Computed values

formula & symmetry & case & functional & remark & result \\
\hline
the reaction Rh(cod)(Cp)* + H* → Rh(cod)* + CpH* on Rh(100) & - & cod: 1,5-cyclooctadiene & harmonic transition-state theory on rev-vdW-DF2 & this method missed its lab check on barriers; the path may rise further; only an estimate, as no saddle converged & log10 of the forward rate constant in s⁻¹ at 200 °C, per site at unit coverages 10.1; log10 of the forward rate constant in s⁻¹ at 300 °C, per site at unit coverages 10.4; log10 of the forward rate constant in s⁻¹ at 400 °C, per site at unit coverages 10.6; base-10 logarithm of the per-site reverse rate constant in s⁻¹ at 300 °C and unit coverages -4.0 \\
amorphous SiO$_2$ capped with amorphous Al$_2$O$_3$ & - & O atom (bonded to 2 Si at 1.60 to 1.62 Å with an angle of 125°; 4.2 Å from the defect's centre; 2.8 Å into the amorphous SiO2 from the interface) at an O vacancy (charge 0; 2.9 Å into the amorphous SiO2 from the interface) in a stack & HSE06 ΔSCF & atoms' shifts narrowly missed their lab check; one small model of the interface; includes this model's interface dipole & O 1s binding energy shift relative to the average inside the defect-free amorphous Al$_2$O$_3$ 0.59 eV \\
NiSi$_2$ & Fm$\bar{3}$m, no. 225 & substitutional cadmium impurity at the nickel site & optB86b-vdW on r2SCAN geometries & not checked against measurements & Cd impurity formation energy, referenced to bulk Cd and bulk Ni 4.64 eV \\
AlN & - & substitutional arsenic impurity at the aluminum site, net spin 1 μB at charge -3 and 0 μB at charge -4 & DD-r2SCAN & one charge is never the lowest (negative U); an unsure charge correction; such values missed their lab check & energy released on relaxing charge state -3 from the equilibrium geometry of charge state -4 to its own 0.89 eV; Huang-Rhys parameter for charge state -3, from the relaxed geometry of charge state -4 17; effective phonon frequency ħΩ for charge state -3 in the -3/-4 configuration coordinate diagram 45 meV; energy released on relaxing charge state -4 from the equilibrium geometry of charge state -3 to its own 0.99 eV; Huang-Rhys parameter for charge state -4, from the relaxed geometry of charge state -3 19; effective phonon frequency ħΩ for charge state -4 in the -3/-4 configuration coordinate diagram 47 meV \\
interstitial H in amorphous Sn-Zn-O with an Sn/Zn atomic ratio of 1/1 & - & mean over 7 sites with 1 Sn + 2 Zn around the hydroxyl's O, Fermi level at the conduction band minimum, against ½H2 & HSE06 & a learned potential made the glass; not checked against measurements & E$_f$ (q = +1) -0.94 eV \\
near-interfacial V_Si center in a Si$_3$N$_4$-on-Si(001) stack & - & 2.5 Å into the Si from interface 1, at a site bonded to 4 Si & HSE06 & one site in one model; includes a wider rearrangement of the stack; the carrier is trapped on other atoms nearby; its rebonding leaves an atom further out short of a bond; not converged with the cell's size; this method missed its lab check & vertical CTL (+1 → 0) referenced to the Si VBM 0.77 eV; Franck-Condon shift in the final state of the +1 → 0 charge transition 0.34 eV; configuration-coordinate difference ΔQ between the +1 and 0 charge states 2.8 amu^½ Å \\
gas-phase conversion of GaClF$_2$ to GaCl$_2$F via protonolysis by HCl with release of HF & - & - & transition-state theory with Eckart tunneling on PW6B95-D3(BJ)//ωB97X-D3(BJ) & the same calculation in ωB97M-V missed its lab check on rates; overstated, as the saddle lies below the reactants & log10(k$_∞$/cm³ molecule⁻¹ s⁻¹) at 100 °C -9.8; log10(k$_∞$/cm³ molecule⁻¹ s⁻¹) at 200 °C -10.4; log10(k$_∞$/cm³ molecule⁻¹ s⁻¹) at 300 °C -10.8; log10(k$_∞$/cm³ molecule⁻¹ s⁻¹) at 400 °C -11.0 \\
ordered Ga$_{0.25}$Al$_{0.75}$P & P$\bar{4}$3m, no. 215 & substitutional palladium impurity at the aluminum site, an ordered alloy & HSE06 & - & ZPL position for electron capture by a center of charge 0 1.24 eV; Franck–Condon relaxation energy on electron trapping by the 0 charge state 0.20 eV; mean phonon energy of the q → q − 1 electron-capture transition with q = 0 36 meV; Huang–Rhys factor (lower bound) for electron capture in the 0 charge state 5.7; classical barrier for nonradiative electron capture in the 0 charge state 1.31 eV; E$_{em}$ (radiative e⁻ capture, initial charge 0) 1.04 eV \\
α-Al2O3 & R-3c & N on O's site next to Si on Al's site, charge -1, spin 1/2, about C1 symmetry, nucleus: Al with 6 O at 1.84 to 1.97 Å, 3.34 Å from the atom with the most spin & HSE06 & this charge is never the stable one; the isotropic part lacks core polarization & smallest-magnitude principal value of the ²⁷Al hyperfine tensor 20.6 MHz; principal ²⁷Al hyperfine coupling of second-largest magnitude 20.7 MHz; ²⁷Al principal hyperfine constant A$_{ii}$ (largest in magnitude) 24.5 MHz \\
clean InAs(110) surface & - & surface In atom (bonded to 3 As, and to C of the adsorbate; 0.1 Å below the adsorbate-free surface's top heavy atom) beside the adsorbed product of the step AlMe3 → AlMe2* + Me*, coverage 0.64 per nm² & r2SCAN on r2SCAN+rVV10 geometries & the product may have lower forms & net Bader charge of the indium atom in the ground state 0.94 e; QTAIM charge of In in the presence of the core hole, including the hole's charge 1.06 e \\
SiH$_2$Cl$_2$* → SiHCl$_2$* + H* elementary reaction on Si-terminated IrSi ((011) facet, axes b < a < c) with an F precoverage of 10.2 per nm² & - & 1.57 nm² cell & harmonic transition-state theory on rev-vdW-DF2 & this method missed its lab check on clean surfaces' barriers; the surface itself rearranges; the layer rearranges into a lower form than its reference; an adsorbed state may be short-lived; it may split as it lands; the layer has a lower arrangement that the search missed; counts from the reactant's rearranged layer; the search may have missed a lower arrangement of the layer; may include a further rebuilding of the surface & 200 °C forward rate constant, log10(k/s⁻¹) 7.4; 300 °C forward rate constant, log10(k/s⁻¹) 8.3; 400 °C forward rate constant, log10(k/s⁻¹) 8.9 \\
zincblende Si$_{0.5}$Ge$_{0.5}$ & - & vacant silicon site complexed with a substitutional tin impurity at the germanium site, an ordered alloy, charge 0, spin 1, about C3v symmetry, nucleus: Si with 4 Ge at 2.40 Å, 5.99 Å from the atom with the most spin, mean of 6 alike & DD-PBE0 on HSE06 geometries & the ground state is unsure; probably depends on the cell's size; the isotropic part lacks core polarization & ²⁹Si a$_{iso}$ -1.13 MHz; anisotropic ²⁹Si hyperfine constant b (A∥ = a + 2b) -0.86 MHz \\
amorphous InGaZnO$_4$ capped with amorphous HfO$_2$ & - & O atom (bonded to 2 Zn at 1.90 Å and 1 In at 2.01 Å; 2.5 Å from the defect's centre; 0.3 Å into the amorphous InGaZnO4 from the interface) at an O vacancy (charge 0; 2.4 Å into the amorphous InGaZnO4 from the interface) in a stack & HSE06 ΔSCF & atoms' shifts narrowly missed their lab check; one small model of the interface; includes a wider rearrangement of the stack; atoms move off their sites & O 1s binding energy shift relative to the average inside the defect-free amorphous InGaZnO$_4$ -0.72 eV \\
rhombohedral LaAlO$_3$ & - & substitutional tantalum impurity at the aluminum site, with the pure elements as reservoirs & rev-vdW-DF2 with HSE06 band edges & not checked against measurements & E$_{form}$ (E$_F$ at midgap) 0.50 eV; favoured charge state with the Fermi energy at the middle of the band gap 2 e \\
cyclo[CH(O)CHCHCHCH]_ads → Cp_ads + O_ads on the (111) facet of Pt & - & - & harmonic transition-state theory on rev-vdW-DF2 & this method missed its lab check on barriers & 200 °C forward rate constant, log10(k/s⁻¹) 2.4; 300 °C forward rate constant, log10(k/s⁻¹) 4.3; 400 °C forward rate constant, log10(k/s⁻¹) 5.7; base-10 logarithm of the per-site reverse rate constant in s⁻¹ at 300 °C and unit coverages 2.1 \\
monoclinic Ga$_2$O$_3$ & - & vacant oxygen site complexed with a substitutional beryllium impurity at the gallium site, charge 0, spin 1/2, on the Ga site with 4 O at a mean 1.84 Å and the O site with 3 Ga at a mean 1.91 Å, about Cs symmetry, nucleus: O with 4 Ga at 1.88 to 2.07 Å, 2.06 Å from the atom with the most spin & r2SCAN on HSE06 geometries & this charge is never the stable one & ¹⁷O quadrupole coupling constant -2.52 MHz; Voronoi spin population of the atom 0.075 electrons \\
monoclinic HfO$_2$ & - & substitutional silicon impurity at the hafnium site complexed with a substitutional silicon impurity at the hafnium site, net spin 0 μB at charge 0 and 1 μB at charge -1 & r2SCAN & one charge is never the lowest (negative U); such energies were too low in their lab check & vertical photoionization energy for electron emission from charge state -1 2.85 eV \\
bixbyite In$_2$O$_3$ & Ia$\bar{3}$, no. 206 & oxygen self-interstitial complexed with a substitutional tin impurity at the indium site, in its lowest form at each charge & HSE06 & not checked against measurements & (+1/-1) transition level above the valence band 2.07 eV; pressure coefficient of the (+1/-1) transition level relative to the valence band maximum -3 meV/GPa; pressure coefficient of the (+1/-1) transition level relative to the conduction band, as depth below the CBM 40 meV/GPa \\
one substitutional Mg in the first layer of Ni(111) in its ferromagnetic state & - & - & rev-vdW-DF2 & - & Δz of Mg from the topmost clean-surface atoms (positive outward) 0.65 angstrom; Mg off-centering distance 0.65 angstrom; shortest d(Mg–Ni) 2.59 angstrom; Bader charge on Mg 1.40 e; change in the slab's magnetic moment -1.6 Bohr magnetons; maximum host-atom displacement Δr$_{max}$ 0.04 angstrom \\
a-InGaZnO (In:Ga:Zn = 2:1:3) & - & Zn atom (bonded to 4 O; 2.45 Å from the defect) at interstitial H (charge +1; as a hydroxyl; nearest metals In at 2.4 Å, Zn at 2.4 Å, Zn at 2.5 Å, Zn at 2.6 Å and Zn at 2.7 Å) & r2SCAN & such values missed their lab check; a learned potential made the glass; the sign means little, as η is near 1 & ⁶⁷Zn quadrupolar coupling constant C_Q 14.8 MHz; η$_Q$ 0.91 \\
Cd-doped Ge (Fd-3m, 3.4×10²⁰ cm⁻³, 0.781 at.% substitutional Cd) & - & periodic array of neutral dopants, at the undoped r2SCAN lattice & r2SCAN & - & average relative change in lattice parameter for an unconstrained cell 0.113 %; (Δa/a)/N$_{dopant}$ 3.32 Å^3 \\
lanthanum–lead neutral-atom pair in isolation & - & lowest electronic state found, classical scattering by the repulsive part of the potential, by centre-of-mass energy & scalar-relativistic ωB97M-V & not checked against measurements & MTCS at 100 eV 6.47 Å²; MTCS at 300 eV 4.11 Å²; MTCS at 1000 eV 2.37 Å²; MTCS at 3000 eV 1.32 Å² \\
TiSi & Pnma, no. 62 & vacancy-assisted yttrium migration, on Ti's site, paired with a vacancy of Ti, axes b < c < a & PBEsol on r2SCAN geometries & not checked against measurements; activation energies built on it missed their lab check & migration barrier E$_m$ (∥ [010]) 3.35 eV; upper bound on the 3D migration barrier 3.85 eV; highest transition-state energy among the impurity hops, referenced to the ground-state impurity–vacancy complex 2.95 eV \\
rhombohedral BaTiO$_3$ & - & substitutional gold impurity at the barium site & r2SCAN & - & Bader charge of the Au atom in charge state +3 1.48 e; Bader charge of the Au atom in charge state +2 1.30 e; Bader charge of the Au atom in charge state +1 1.11 e; Bader charge of the Au atom in charge state -1 0.56 e \\
α-quartz SiO2(0001) with 9.7 F per nm², after adsorbing 1.4 HF per nm² & - & 1.44 nm² cell & r2SCAN+rVV10 & a rebuilt layer, which a real surface needn't reach & mean net Bader charge before modification, lifted surface O atoms bonded to 2 added H atoms -1.68 e; average Bader atomic charge after the modification, for lifted surface O bonded to 2 of the added H -1.16 e \\
(2×1) phase of H-covered Ge(001) & - & reaction BCl3(g) + H* → BCl2* + HCl(g) (exchange with a surface group; the two bonds swap partners) at a surface Sn atom next to Ge, 2.56 nm² cell & transition-state theory on ωB97M-V//r2SCAN+rVV10 with a CCSD(T) cluster correction & not checked against measurements & log10 of the reaction rate per free site in s⁻¹ from the gas at 1 Torr and 300 °C -9.3; log10 of the reaction rate per free site in s⁻¹ from the gas at 1 Torr and 400 °C -7.5; log10 of the reaction rate per free site in s⁻¹ from the gas at 1 Torr and 500 °C -6.2; log10(k/s⁻¹) from the adsorbed state at 300 °C -0.5; log10(k/s⁻¹) from the adsorbed state at 400 °C 1.6; log10(k/s⁻¹) from the adsorbed state at 500 °C 3.1 \\
Si & Fd$\bar{3}$m, no. 227 & cleavage fracture on a (111) plane decorated with As_Si substitutional defects, 3.9 As per nm² or 1 per 2 primitive cells of the plane, neutral cell, cut between atomic planes 2.36 Å apart & r2SCAN & - & cleavage stress σ at an opening of 0.25 Å (unrelaxed) 13.6 GPa; cleavage stress σ at an opening of 0.45 Å (unrelaxed) 15.5 GPa; cleavage stress σ at an opening of 0.65 Å (unrelaxed) 14.0 GPa; cleavage stress σ at an opening of 0.9 Å (unrelaxed) 11.9 GPa; cleavage stress σ at an opening of 1.4 Å (unrelaxed) 8.21 GPa; cleavage stress σ at an opening of 2.2 Å (unrelaxed) 1.80 GPa \\
substrate-free Hf$_{0.5}$Zr$_{0.5}$O$_2$ film with a thickness of 4 cation layers, cut parallel to the (001) plane of the polar Pca21 crystal & - & polar axis c, Hf and Zr in alternate planes, with 2 H2O taken up on each face per 26 Å² cell & LDA on r2SCAN+rVV10 geometries & not checked against measurements & ΔE$_{bulk}$ of the parent phase relative to the m-phase (P21/c) 43.9 meV per cation \\
amorphous In-Ga-Zn oxide (In:Ga:Zn = 1:4:1) & - & O atom (bonded to 1 In, 2 Ga and 1 Zn; 2.43 Å from the defect) at an O vacancy holding two H (charge 0; as two H on metals; the missing O was bonded to 1 In, 1 Ga and 1 Zn; nearest metals Ga at 1.7 Å, Zn at 2.1 Å, In at 2.3 Å, Ga at 3.3 Å and Ga at 3.7 Å) & r2SCAN & not checked against measurements; a learned potential made the glass; with the core hole its sign may differ & O 1s BE shift (initial state only) vs. mean O BE of the defect-free film 0.71 eV; O 1s binding energy shift without final-state effects, relative to the same atom in the absence of the defect 0.13 eV \\
ZnO & - & substitutional bromine impurity at the oxygen site, charge +1, no free-carrier scattering, 1e20 defects/cm³, averaged over directions & HSE06 (partly with r2SCAN force constants) + T-matrix and Boltzmann transport & the same calculation in r2SCAN missed its lab check on dopants that give free carriers; the defect's scattering is probably a little low & lattice thermal conductivity κ$_L$ at 300 K including only the force-constant perturbation of the defect 39.8 W/(m·K) \\
elementary step SiH$_2$Cl$_2$* → SiH$_2$Cl* + Cl* on the Co/Si-terminated CoSi(100) surface precovered by 2.6 acac nm⁻² & - & 1.56 nm² cell, acac: acetylacetonate & rev-vdW-DF2 & the barrier may be too low, as DFT didn't follow the whole path & transition-state Si–Cl bond length for the bond being broken 2.62 angstrom; imaginary frequency of the transition state (magnitude, rigid slab) 61 cm^-1; net QTAIM charge on the adsorbate in the transition state -0.54 e; ZPE difference between transition state and initial state -0.05 eV \\
Zn solute at the CSL-matched Mo(110)‖Ti(0001) interface & - & most stable interstitial site, one solute atom per 1.05 nm², matched at 15:14 surface cells, rotated by 0.4°, Ti strained by 1.4% and -0.6% & r2SCAN & not checked against measurements; an idealized interface, with no sites tried inside the Ti; the partner has distorted; may depend strongly on the coverage & energy of the segregated solute minus that of the solute on a substitutional site in bulk Mo -1.12 eV \\